{"compound": "one Ir atom on free-standing graphene with a four-atom hole (one C and its three neighbours) whose 6 rim atoms each carry one H", "method": "HSE06+rVV10 on r2SCAN+rVV10 geometries", "remark": "the same calculation in r2SCAN+rVV10 missed its lab check", "energy relative to the free atom (at the transition state for passing through) [eV]": -1.49, "energy relative to an adatom on the pristine sheet (at the transition state for passing through) [eV]": -0.31}
{"compound": "free pair of neutral scandium and platinum atoms", "system": "in the lowest electronic state located", "method": "scalar-relativistic r2SCAN", "highest occupied orbital energy (0.7 Å apart) [eV]": -2.98, "highest occupied orbital energy (0.8 Å apart) [eV]": -2.77, "highest occupied orbital energy (0.9 Å apart) [eV]": -2.83, "highest occupied orbital energy (1 Å apart) [eV]": -2.93, "highest occupied orbital energy (1.1 Å apart) [eV]": -2.96, "highest occupied orbital energy (1.2 Å apart) [eV]": -2.93}
{"compound": "gaseous ZrCl2(OH)", "system": "name: dichloro(hydroxo)zirconium", "method": "ωB97M-V//ωB97X-D3(BJ)", "Zr 4d share of the orbital emptied by vertical ionization [%]": 69, "Zr 5s share of the orbital emptied by vertical ionization [%]": 26, "share of the orbital emptied by vertical ionization that lies outside the free atoms' occupied shells [%]": 5, "root-mean-square radius of the orbital emptied by vertical ionization [Å]": 1.5}
{"compound": "amorphous SiO2 with 4.1 OH per nm²", "system": "reaction [C2H2N3]* + Hf(NMe2)4 → NMe2* + [C2H2N3]Hf(NMe2)3 (Hf(NMe2)4 = tetrakis(dimethylamido)hafnium) at a full inhibitor layer of 1,2,4-triazole (bound by triazole + OH* → C2H2N3* + H2O; 3.4 per nm²), less one molecule per cell,, 1.45 nm² cell", "method": "r2SCAN+rVV10", "remark": "not checked against measurements; one patch of a glass that a learned potential made; the slab has a lower form", "transition-state energy (relative to the separated reactants) [eV]": -0.79, "activation barrier (from the adsorbed state) [eV]": 0.41, "reaction energy (from the separated reactants to the adsorbed products) [eV]": -2.08, "reaction energy (from the separated reactants to the separated products) [eV]": -0.82}